Fe2Al3Si (Fd-3m) by DFT-LDA → mean density of states in a window of roughly ±0.4 eV centred on EF 0.582 states/eV per atom